tetragonal PoGa2S4 (I4/m, No. 87) by GGA-PBEsol → electron effective mass 0.31 electron masses